Simulation summary

crystal, space group, system, method, result
Sr2CuO3, Immm, "point defect Gd_Sr, substituted fraction x = 1/10", DFT-PBEsol, length of lattice vector a 3.447 Å; unit cell dimension b 3.906 Å; cell length c 12.52 Å; average bond length at the dopant site (7 nearest neighbors) 2.421 Å; relative variation of the volume per atom -0.984 %
(100) CsGaSe2 surface, C2/c, 10.5-Å-thick slab, DFT-r2SCAN, E_vac − E_VBM 5.0 eV
KMo2O2Cl7, C2/c, "point defect F_Cl (site 4 of 4), substituted fraction x = 1/14", DFT-HSE06, length of lattice vector a 11.43 Å; unit cell dimension b 11.95 Å; cell length c 10.47 Å; avg. dopant–NN distance 1.897 Å; relative variation of the volume per atom -1.421 %
Pt2Ni3CuAl6, Cm, "point defect Co_Pt (next to 8 Al, 1 Cu, 4 Ni and 1 Pt), substituted fraction x = 1/6", PET-OMat-S (machine-learned potential), ΔE_sub 0.8 eV